{"formula": "FePdNi", "sg": "I4mm", "case": "(100) surface, 6.5 Å film", "xc": "EAM (force field)", "surface energy per unit area [J m-2]": 1.85}
{"formula": "SrCaAu2Zn2", "sg": "P-3m1", "case": "(11-20) surface, 9.0 Å film", "xc": "BEEF-vdW", "remark": "doubtful: it includes the strain energy of another functional's geometry", "surface energy per unit area [J m-2]": 0.74}
{"formula": "perovskite NaCoF3 (100)", "case": "5.6 Å film", "xc": "DFT (PBEsol)", "remark": "not the ground state", "surface energy per unit area [J m-2]": 0.48}
{"formula": "yttrium monocarbide (010)", "sg": "C2/m, No. 12", "case": "7.0 Å film", "xc": "hybrid DFT (HSE06)", "remark": "doubtful: it includes the strain energy of another functional's geometry", "surface energy per unit area [J m-2]": 1.42}
{"formula": "NbMoN", "sg": "P3m1", "case": "(11-20) surface, 7.7 Å film", "xc": "MS0", "remark": "doubtful: it includes the strain energy of another functional's geometry", "surface energy per unit area [J m-2]": 2.26}
{"formula": "Ti5Ru4Pd (101)", "sg": "P4/mmm, No. 123", "case": "9.0 Å film", "xc": "rev-vdW-DF2", "remark": "doubtful: it includes the strain energy of another functional's geometry", "surface energy per unit area [J m-2]": 2.83}
{"formula": "LiInSi2O6 clinopyroxene (001)", "case": "7.6 Å film", "xc": "DFT (PBEsol)", "surface energy per unit area [J m-2]": 1.41}
{"formula": "Hf2CSb", "sg": "P63/mmc", "case": "(11-20) surface, 6.8 Å film", "xc": "hybrid DFT (HSE06)", "remark": "doubtful: it includes the strain energy of another functional's geometry", "surface energy per unit area [J m-2]": 1.87}
{"formula": "Ca3SeC3 (11-20)", "sg": "P-6m2, No. 187", "case": "10.1 Å film", "xc": "DFT (r2SCAN)", "surface energy per unit area [J m-2]": 0.95}
{"formula": "PdAu2Sn2 (001)", "sg": "C2/c, No. 15", "case": "13.1 Å film", "xc": "DFT (r2SCAN)", "surface energy per unit area [J m-2]": 0.81}
{"formula": "Ni4GeSi", "sg": "Pmn21", "case": "(100) surface, 7.5 Å film", "xc": "DFT (PBEsol)", "surface energy per unit area [J m-2]": 1.98}
{"formula": "Y4ZnAl3 (110)", "sg": "P4/mmm, No. 123", "case": "7.5 Å film", "xc": "DFT (PBEsol)", "surface energy per unit area [J m-2]": 1.27}